Simulation summary

| Crystal | System | Functional | Remark | Result |
|---|---|---|---|---|
| interstitial C at the coincidence interface of tetragonal WSi2(110) with Ti-terminated TiN(111) | one solute atom per 0.71 nm², matched at 4:9 surface cells, rotated by 0.2°, TiN strained by 1.2% and 0.4% | DFT-r2SCAN | not checked against measurements; an idealized interface, with no sites tried inside the TiN; the conductor would break within itself first | bulk-to-free-surface segregation energy of an interstitial solute, bulk WSi2 to TiN fracture surface (negative ⇒ segregation favoured) -4.84 eV |
| interstitial H at the coincidence interface of tetragonal WSi2(110) with Ta-terminated WC-type TaN(0001) | one solute atom per 0.71 nm², matched at 4:9 surface cells, rotated by 0.2°, TaN strained by 3.1% and 2.3% | DFT-r2SCAN | not checked against measurements; an idealized interface, with no sites tried inside the TaN; the host has moments that may be an artifact; the conductor would break within itself first | energy to move a solute from an interstitial site in bulk WSi2 to the WSi2 fracture surface (negative if bound) -2.07 eV |
| interstitial F at the coincidence interface of tetragonal WSi2(110) with Si-terminated 3C-SiC(111) | one solute atom per 0.71 nm², matched at 4:9 surface cells, rotated by 0.2°, SiC strained by -1.7% and -2.5% | DFT-r2SCAN | not checked against measurements; an idealized interface, with no sites tried inside the SiC | energy to move a solute from an interstitial site in bulk WSi2 to the WSi2 fracture surface (negative if bound) -7.10 eV |